Simulation summary

Q: What does PBEsol+SOC give for the (100) facet of tetragonal PuPd2Si2 (I4/mmm) (slab thickness = 6.1 Å) (remark: not the ground state)?
A: The work function Φ is 4.07 eV.

Q: What does DFT-PBEsol give for monoclinic La2Ru2Al (C2/c)?
A: The Debye temperature Θ_D from the average sound velocity is 214.7 K.

Q: What does r2SCAN+SOC give for the (110) facet of tetragonal Sc2RuPd (P4/mmm) (slab thickness = 6.8 Å)?
A: The surface energy γ is 1.86 J/m^2.

Q: What does DFT (LDA) give for the (100) facet of monoclinic Nb2W3Mo6 (C2/m) (slab thickness = 14.2 Å)?
A: The DOS within ~0.2 eV of E_F is 0.685 states/eV per atom.

Task: estimate the DFT-PBEsol result for the (100) facet of tetragonal BaAu2InSn (I-4m2) (slab thickness = 6.9 Å).
Answer: surface energy γ 0.77 J/m^2

Q: What does r2SCAN+D3(BJ) give for an atomically thin sheet of monoclinic Sn2PtS6 (C2/m) (1L)?
A: The hole effective mass (harmonic mean over directions) is 0.507 m_0.

Task: estimate the PET-OMat-S (machine-learned potential) result for V_Sn^{0} in hexagonal Ba3SnN (P6_3/mmc) (30 atoms per supercell, pure elements as reference).
Answer: ΔE_f 0.95 eV

Q: What does HSE06+D3(BJ) give for an atomically thin sheet of monoclinic TiSnTaS6 (Cm) (1L)?
A: The DOS within ~0.2 eV of E_F is 0.206 states/eV per atom.

Task: estimate the optPBE-vdW result for the (100) facet of tetragonal Pb3Sn2SSe4 (I4/mmm) (slab thickness = 4.2 Å).
Answer: calculated minimum vertical band gap 1.405 eV

Task: estimate the DFT-PBEsol result for a thin (100)-oriented layer of Ti2RuSi2 (roughly 9 angstroms thick, using the ordered phase's crystallographic axes).
Answer: work function Φ 4.36 eV

Task: estimate the hybrid DFT (HSE06) result for monoclinic CdMn2Br6 (C2/m) (remark: doubtful: it includes the strain energy of another functional's geometry).
Answer: formation energy from the elements -1.26 eV per atom

Q: What does DFT (LDA) give for S_Bi^{0} in monoclinic ScBi2S4Br (C2/m) (48-atom supercell) (remark: doubtful)?
A: The calculated largest E_g near the Fermi energy is 0.903 eV.

Task: estimate the HSE06+D3 result for an atomically thin sheet of trigonal BiSeBr (P3m1) (1L).
Answer: effective mass of electrons 0.22 m_0

Q: What does rMS-RPBEl give for Si_Al (next to 3 P and 1 Sb) in rhombohedral Al5PAsSb3 (R3m) (substitution level 1/20) (remark: doubtful: the moment doesn't fit the electron count, so bands are partly filled on this k-mesh)?
A: The total magnetic moment per cell is 0.558 μ_B and the maximum local spin moment is 0.090 μ_B.

Q: What does hybrid DFT (HSE06) give for the (11-20) surface of KCrSeTe (R3m) (7.9 Å film)?
A: The net spin moment is 0.75 Bohr magnetons per atom.

Q: What does HISS give for the (010) facet of monoclinic Cd3Se2Te (Cc) (slab thickness = 3.8 Å)?
A: The calculated minimum vertical band gap is 2.864 eV.

Task: estimate the DFT-PBEsol result for Ba4CaTe5 (R-3m).
Answer: hole effective mass (harmonic mean over directions) 0.417 m_0, isotropic shear modulus μ (Hill approximation) 18.56 GPa, modulus of elasticity (Hill average) 47.00 GPa, elastic stiffness constant C11 56.04 GPa and elastic stiffness constant C12 18.31 GPa

Task: estimate the WC result for Br substituting for S in CdZn2STe2 (Imm2) (1 in 5) (remark: doubtful: it includes the strain energy of another functional's geometry).
Answer: substitutional energy 1.06 eV

Q: What does HSEsol give for the (100) facet of tetragonal Cs2PbCl2At2 (I4/mmm) (slab thickness = 11.3 Å)?
A: The calculated minimum vertical band gap is 3.229 eV.

Q: What does DFT (r2SCAN) give for Zr2NiP2 (P63/mmc)?
A: The DOS within ~0.2 eV of E_F is 0.181 states/eV per atom.

Q: What does DFT-PBEsol give for SrCaBi2O6 (R3)?
A: The hole effective mass (harmonic mean over directions) is 1.163 m_0, the isotropic shear modulus μ (Hill approximation) is 49.67 GPa, the modulus of elasticity (Hill average) is 128.3 GPa, the highest zone-center phonon frequency of the computed cell is 520.1 cm⁻¹, the Poisson's ratio (Hill) is 0.291 and the longitudinal acoustic velocity (polycrystalline average) is 4.925 km/s.

Task: estimate the hybrid DFT (HSE06) result for tetragonal Ca4Ag3AuPb8 (I-42m) (remark: doubtful: it includes the strain energy of another functional's geometry).
Answer: formation energy from the elements -0.32 eV per atom

Task: estimate the r2SCAN+D3(BJ)-ATM+SOC result for a neutral S vacancy (site 5 of 5) in a sheet of Pt3TeS5 (27-atom cell, from the pure elements) (remark: doubtful: it includes the strain energy of another functional's geometry).
Answer: ΔE_f 2.51 eV

Q: What does DFT-PBEsol give for monoclinic LaAg8Cu4 (C2/m)?
A: The DOS within ~0.4 eV of E_F is 0.355 states/eV per atom.